Computed values

At the rev-vdW-DF2 level, skippenite (Bi2Se2Te) (+3% biaxial strain in the (11-20) plane) shows an electron effective mass of 0.12 electron masses.
At the HSE06 level, B2 CsBr (-2.4% biaxial strain in the (110) plane, other dimensions held) shows an electron effective mass of 0.31 electron masses.
At the LDA level, Rb2PbF2I4 (No. 139) (on the lattice of Cs2PbF2I4) shows an electron effective mass of 0.45 electron masses.
At the LDA level, WSSe (No. 187) (+1% biaxial strain in the (0001) plane) shows an electron effective mass of 0.41 electron masses.
According to PBEsol, InGa3Al4As8 (No. 160) has an electron effective mass of 0.05 electron masses.
At the TPSS level, Ca3SrTa2O9 (No. 164) shows an electron effective mass of 0.64 electron masses.
At the r2SCAN level, BaTl2Se2O8 (No. 166) shows an electron effective mass of 0.60 electron masses.
According to r²SCAN+D4, Cs2USe4 (No. 139) has an electron effective mass of 0.73 electron masses.
At the PBEsol level, Sr4PBiS (No. 107) (at 3 GPa) (remark: doubtful) shows an electron effective mass of 0.11 electron masses.
At the r2SCAN level, BaSrMgGa2P4 (No. 8) shows an electron effective mass of 0.33 electron masses.
At the r²SCAN+D3(BJ) level, C4H12Br4FeAs (F-43m) (at 3 GPa) (remark: doubtful) shows an electron effective mass of 5.86 electron masses.
According to LDA, MgHgS2 (P3m1) (at 2 GPa) has an electron effective mass of 0.10 electron masses.
At the GFN1-xTB (tight binding) level, ZrS3 (No. 11) (-2.25% uniaxial strain along [001], other dimensions held) (remark: doubtful: it relaxed to a cell whose proportions differ from the given one's by over 8%) shows an electron effective mass of 1.20 electron masses.
According to rMS-RPBEl, MgAg2ZrSe4 (I-4) (+1.2% biaxial strain in the (001) plane) (remark: doubtful) has an electron effective mass of 0.69 electron masses.
At the r2SCAN level, InGaZnO4 (No. 160) (+1% biaxial strain in the (10-10) plane) shows an electron effective mass of 0.22 electron masses. Experiment gives unstrained InGaZnO4 (amorphous) an electron mass of 0.34 m_e.
At the SCC-DFTB+LJ (tight binding) level, C28H22O2S4 (P21/c) (at 1.5 GPa) shows an electron effective mass of 4.02 electron masses.
At the r²SCAN+D3(BJ) level, RuO4 (No. 15) (at 3 GPa) shows an electron effective mass of 2.66 electron masses.
At the LDA level, montroydite (HgO) (Pnma) (-2.4% biaxial strain in the (010) plane, other dimensions held) (remark: doubtful: it relaxed to a cell whose proportions differ from the given one's by over 8%) shows an electron effective mass of 0.50 electron masses.
According to rev-vdW-DF2, Au2N2C2SO (No. 6) has an electron effective mass of 0.89 electron masses.
At the PBEsol level, Ba2LaSbO6 (No. 148) shows an electron effective mass of 0.64 electron masses.
According to mBJ, Ga4PAsBiSb (No. 6) (remark: doubtful: the gap is so narrow that the bands may be inverted) has an electron effective mass of 0.03 electron masses.
According to r2SCAN, CdSnO3 (No. 167) has an electron effective mass of 0.18 electron masses.
At the r2SCAN level, InGa2Al3As6 (No. 156) (+1.6% uniaxial strain along [11-20], other dimensions held) shows an electron effective mass of 0.16 electron masses.
At the r2SCAN level, KAuCdS2 (P2/c) (+1% uniaxial strain along [100], other dimensions held) shows an electron effective mass of 0.43 electron masses.
At the PBEsol level, Cd5Hg3S8 (P3m1) (-0.8% biaxial strain in the (11-20) plane) (remark: doubtful: the gap is so narrow that the bands may be inverted) shows an electron effective mass of 0.05 electron masses.
According to HSE06+D3, C2As4O4Se3 (No. 15) has an electron effective mass of 1.67 electron masses.
At the LDA level, CI2Se4 (No. 33) shows an electron effective mass of 0.45 electron masses.
At the r2SCAN level, KNaSr2Cl6 (No. 146) (+2.25% uniaxial strain along [11-20]) shows an electron effective mass of 0.45 electron masses.
At the rev-vdW-DF2 level, P2S3 (No. 14) shows an electron effective mass of 1.21 electron masses.
According to LAK, Ga2B2P3Sb (No. 160) has an electron effective mass of 0.25 electron masses.
At the TASK level, Sr2Ta2O7 (No. 36) (+3% biaxial strain in the (001) plane) shows an electron effective mass of 0.91 electron masses.
At the r²SCAN+D3(BJ) level, C30H36Br2N2O4 (P-1) (at 0.5 GPa) shows an electron effective mass of 3.65 electron masses.